Computed values

Compound, Space group, Case, Functional, Result
Sc6Sb5Se, C2/m, "neutral oxygen interstitial, 36-atom supercell", HSE, density of states within about 0.4 eV of the Fermi energy 0.152 states/eV per atom
Nb5Ir7, Pmm2, "iron on the iridium site (site 5 of 5), 1/14 substitution", r²SCAN, density of states within about 0.4 eV of the Fermi energy 0.790 states/eV per atom; spin polarization near the Fermi level -1.57 %; total magnetization of the cell 2.698 μ_B; maximum spin magnetic moment on a single atom 2.839 μ_B
Rh7Ga, Fm-3m, "neutral vacant gallium site, 32-atom supercell", r²SCAN, density of states within about 0.4 eV of the Fermi energy 1.060 states/eV per atom
Au3InGaSn, P2_1/m, "neutral vacant tin site, 24-atom supercell", OFR2, density of states within about 0.4 eV of the Fermi energy 0.343 states/eV per atom
CaScZn4, F-43m, "lutetium on the scandium site, 1/4 substitution", r²SCAN, density of states within about 0.4 eV of the Fermi energy 0.467 states/eV per atom
Zr4CN3, P4/mmm, -, r²SCAN, density of states within about 0.4 eV of the Fermi energy 0.288 states/eV per atom
Ba2MgAu4Si3, P-4m2, "arsenic on the silicon site (4-fold site), 1/12 substitution", r²SCAN, density of states within about 0.4 eV of the Fermi energy 0.402 states/eV per atom
NbW2S5Te, -, "neutral vacant tungsten site (next to 4 S and 2 Te) in a sheet, 27-atom supercell", TASK, density of states within about 0.4 eV of the Fermi energy 0.350 states/eV per atom
Ti12CO3N2, Cmm2, -, GGA-PBEsol, density of states within about 0.4 eV of the Fermi energy 0.544 states/eV per atom; highest Γ-point phonon frequency of the simulation cell 688.8 1/cm
Rh6Ni5, P-1, -, HSE, density of states within about 0.4 eV of the Fermi energy 0.519 states/eV per atom; spin polarization near the Fermi level -14.36 %; maximum spin magnetic moment on a single atom 1.191 μ_B
MnFe4Pt2Ni3, P4mm, -, r²SCAN, density of states within about 0.4 eV of the Fermi energy 0.666 states/eV per atom; spin polarization near the Fermi level -57.67 %; maximum spin magnetic moment on a single atom 3.715 μ_B
Ti3Ta2NbRu6, P4mm, "neutral ruthenium-on-titanium antisite (site 3 of 3), 24-atom supercell", WC, density of states within about 0.4 eV of the Fermi energy 0.895 states/eV per atom